First-principles data

r2SCAN meta-GGA predicts that orthorhombic SrAl2Si2 [Pnma, #62] has a formation energy from the elements of -0.33 eV atom⁻¹.
r2SCAN meta-GGA predicts that tetragonal TaMnIr2 [I4/mmm, #139] has a formation energy from the elements of -0.64 eV atom⁻¹.
r2SCAN+rVV10 gives hexagonal K6TcAs4 [P63mc, #186] a formation energy from the elements of -0.50 eV atom⁻¹.
r2SCAN meta-GGA predicts that tetragonal Mg3In4Ga [I4/mmm, #139] has a formation energy from the elements of -0.08 eV atom⁻¹.
r2SCAN meta-GGA gives orthorhombic Zn5GaAl2 [Pbam, #55] a formation energy from the elements of 0.05 eV atom⁻¹.
r2SCAN meta-GGA predicts that ScTiGe [P-62m] has a formation energy from the elements of -0.72 eV atom⁻¹.
r2SCAN+rVV10 gives orthorhombic FrFe2Te3 [Cmcm, #63] a formation energy from the elements of -0.50 eV atom⁻¹.
r2SCAN meta-GGA gives hexagonal CaPd3Si2 [P6/mmm, #191] a formation energy from the elements of -0.75 eV atom⁻¹.
r2SCAN meta-GGA gives tetragonal cerium nickel borocarbide [I4/mmm, #139] a formation energy from the elements of -0.51 eV atom⁻¹.
r2SCAN meta-GGA predicts that orthorhombic ScTaC [Pmmn, #59] has a formation energy from the elements of -0.64 eV atom⁻¹.
r2SCAN meta-GGA gives rhombohedral Eu2RhIr3 [R-3m, #166] a formation energy from the elements of -0.57 eV atom⁻¹.
r2SCAN meta-GGA predicts that LaMgAg2 [Fm-3m] has a formation energy from the elements of -0.25 eV atom⁻¹.
r2SCAN meta-GGA predicts that Ir4SiP [P4/mmm] has a formation energy from the elements of -0.53 eV atom⁻¹.
r2SCAN meta-GGA predicts that monoclinic Mg8Au2Ga [C2/m, #12] has a formation energy from the elements of -0.33 eV atom⁻¹.
r2SCAN meta-GGA predicts that tetragonal Y2RhPd3Ga4 [P-4m2, #115] has a formation energy from the elements of -0.85 eV atom⁻¹.
r2SCAN+rVV10 gives monoclinic arsenic nitride [C2/m, #12] a formation energy from the elements of 0.00 eV atom⁻¹.